DFT results

| compound | space group | functional | E_form [eV/atom] |
|---|---|---|---|
| FePbGe | P4/mbm | r2SCAN meta-GGA | 0.3 |